| Crystal | Space group | System | Theory | Remark | Result |
|---|---|---|---|---|---|
| gas-phase release of a singly charged bromine cation from TeOBr2⁺ to form TeOBr | - | - | ωB97M-V//ωB97X-D3(BJ) | not checked against measurements | dissociation energy at 0 K 3.75 eV |
| YNiAl3 | Pnma, orthorhombic | r2SCAN structure, axes b < a < c | PBEsol + Boltzmann transport with a constant mean free path | the same calculation in r2SCAN missed its lab check; a component's sign depends on the scattering that is assumed; so anisotropic that a polycrystal's value can lie far from the mean | ordinary R_H at 295 K (H ∥ a, low-field limit, negative if electron-like) 2.67 ×10⁻¹⁰ m³/C; ordinary low-field Hall coefficient R_H for B ∥ b at 295 K (negative for electrons) 5.47 ×10⁻¹⁰ m³/C; low-field ordinary Hall coefficient R_H at 295 K for B ∥ c -0.391 ×10⁻¹⁰ m³/C; orientation-averaged normal Hall coefficient at 295 K (low field, negative for n-type conduction) 2.58 ×10⁻¹⁰ m³/C |